{"compound": "trigonal Al₃PAsSb", "space_group": "P3m1", "system": "+1.6% biaxial strain in the (11-20) plane", "method": "PBEsol", "computed direct gap E_g,dir [eV]": 0.398}
{"compound": "orthorhombic SrCaPt₂Ga", "space_group": "Imm2", "system": "-1.5% biaxial strain in the (010) plane", "method": "SevenNet-0 (machine-learned potential)", "remark": "without LO-TO splitting", "highest optical phonon frequency at Γ [cm^-1]": 173}
{"compound": "rhombohedral Mg₇S₅SeTe", "space_group": "R3m", "method": "MACE-MPA-0 (machine-learned potential)", "lowest zone-center optical phonon frequency (negative if imaginary) [cm^-1]": 47.47}
{"compound": "orthorhombic In₅PAs₂Sb₂", "space_group": "Imm2", "method": "PET-OMat-S (machine-learned potential)", "volume [Å³ per atom]": 31.6}